## CaYPt4In2 (P-6m2), (11-20) surface, 6.8 Å film
r²SCAN results
workfunction: 3.86 eV

## (100)-oriented BaPd2Sn2 surface (P4/nmm, tetragonal), 7.1 Å slab
HISS+SOC results
density of states within about 0.2 eV of the Fermi energy: 0.582 states/eV per atom

## Ta3WIr4 (Pmmm, orthorhombic), Pt replacing Ir (Pt_Ir) (next to 4 Ir, 6 Ta and 2 W), 1 of 16 replaced
r²SCAN results
length of lattice vector a: 3.893 Å
lattice parameter b: 3.991 Å
unit-cell edge length c: 8.040 Å
doped-site bond distance d_avg, averaged over the 12 nearest neighbours: 2.816 Å
relative variation of the volume per atom: 0.100 %

## L21 ZrAu2In, Zn replacing Au (Zn_Au), 1 of 16 replaced
r²SCAN results
density of states within about 0.4 eV of the Fermi energy: 0.363 states/eV per atom

## (11-20)-oriented ordered Cd0.75Zn0.25S0.5Te0.5 surface (P3m1, trigonal), 4.3 Å slab
N12-SX results
calculated minimum vertical band gap: 3.319 eV

## (11-20)-oriented HfPo surface (P6_3/mmc, hexagonal), 3.7 Å slab
PET-MAD-S 1.6 (machine-learned potential) results
surface energy per unit area: 0.57 J m-2

## Zr3FeSi3 (C2/m), Ni substituting for Si (next to 3 Fe), 1 in 18
PBEsol results
density of states within about 0.4 eV of the Fermi energy: 0.603 states/eV per atom
spin polarization ratio near the Fermi energy: -2.43 %
total magnetic moment per cell: 1.18 μ_B
maximum local spin moment: 0.663 μ_B

## (11-20)-oriented Ni3Cu surface (R-3m, rhombohedral), 4.9 Å slab
PBEsol+DMFT results
maximum long-time d-shell magnetic moment in the paramagnetic phase: 0.723 μ_B
largest instantaneous d-electron local moment: 1.034 μ_B
quasi-particle mass in units of the bare band mass: 3.337

## La2TiIr4Ge3 (P-4m2, tetragonal), neutral native La interstitial (La_i), supercell of 30 atoms
r²SCAN results
remark: doubtful: the average over energy may be far from the value at the Fermi level itself, and can even change the other way
density of states within about 0.4 eV of the Fermi energy: 0.536 states/eV per atom

## ordered Ta0.5Nb1.5C (Pmn2_1, orthorhombic)
LDA results
density of states within about 0.4 eV of the Fermi energy: 0.417 states/eV per atom

## MgGaAs (C2), (100) surface, 11.1 Å film
HSE12 results
calculated bandgap energy: 0.59 eV

## LiGaO2 (I-42d, tetragonal), neutral Li vacancy (V_Li), supercell of 32 atoms
vdW-DF results
calculated maximum gap around the Fermi energy: 3.244 eV
calculated energy separation between the highest filled and lowest empty states: 0.000 eV
experimental value: undoped LiGaO2 (orthorhombic, Pna21): band gap 5.6 eV